Computed values

Crystal, Space group, System, Method, Remark, Result
tetragonal LaCuOSe (lanthanum copper oxyselenide), P4/nmm, "(100) facet, film 6.0 angstroms in thickness", HSE03, -, E_vac − E_CBM 2.10 eV
tetragonal AlNaSi, P4/nmm, "neutral oxygen interstitial, periodic cell with 24 atoms", PBEsol, -, D(E) averaged from about 0.4 eV below to about 0.4 eV above EF 0.167 states/eV per atom
cubic PtSiS(001) slab, P213, film 11.7 angstroms in thickness, vdW-DF-cx, doubtful: it includes the strain energy of another functional's geometry, surface formation energy 1.48 J/m^2
monoclinic Al6Cu2Mo2Ta, Cm, "neutral aluminum vacancy defect (next to 6 Al, 2 Cu, 3 Mo and 1 Ta), periodic cell with 33 atoms", r²SCAN, -, D(E) averaged from about 0.4 eV below to about 0.4 eV above EF 0.454 states/eV per atom
hexagonal PbGe2C(11-20) slab, P-6m2, film 5.9 angstroms in thickness, LDA, -, E_vac − EF 4.25 eV
cubic RbCl (rubidium chloride), Pm-3m, "(110) facet, film 13.7 angstroms in thickness", HSE06@PBE, -, VBM depth below vacuum 6.49 eV
L10 PdPt, -, "neutral palladium vacancy defect, biaxially strained by -0.5% in the (001) plane, supercell of 32 atoms, palladium-rich", PBEsol, -, E_f 1.23 eV
β-tin nitride(0001) slab, -, film 6.9 angstroms in thickness, LDA, doubtful: it includes the strain energy of another functional's geometry, surface formation energy 1.80 J/m^2
monoclinic Nb4TaHfN6, Pm, "phosphorus-on-nitrogen substitution (next to 1 Hf, 3 Nb and 2 Ta), sublattice concentration 1/12", r²SCAN, -, D(E) averaged from about 0.4 eV below to about 0.4 eV above EF 0.289 states/eV per atom
tetragonal BiCuOTe(100) slab, P4/nmm, film 8.0 angstroms in thickness, PBE+rVV10L, doubtful: it includes the strain energy of another functional's geometry, surface formation energy 0.52 J/m^2
orthorhombic Mo2W(010) slab, Fmmm, film 8.9 angstroms in thickness, PBEsol, -, D(E) averaged from about 0.2 eV below to about 0.2 eV above EF 0.901 states/eV per atom
alpha-GeSe, Pnma, "sheet, 3 layers", rev-vdW-DF2, doubtful, cleavage energy 0.46 J/m^2
monoclinic ordered Cs2HgTe1.5S0.5, Pm, -, PET-MAD-S 1.6 (machine-learned potential), -, cell volume per atom 46.0 A^3/atom
PtS, P42/mmc, "neutral S-on-Pt antisite, under -0.75% of biaxial strain in the (001) plane, 32-atom cell", PBEsol, -, mean radial shift ⟨Δr⟩ of the defect's first neighbours (negative if inward) 0.035 Å; maximum host-atom displacement Δr_max 0.051 Å
SiGe5N8, Cc, -, MACE-MPA-0 (machine-learned potential), -, B0 162 GPa
cubic NiMoSi, F-43m, "neutral silicon vacancy defect, periodic cell with 24 atoms", PBEsol, -, mean radial shift ⟨Δr⟩ of the defect's first neighbours (negative if inward) 0.115 Å; maximum host-atom displacement Δr_max 0.128 Å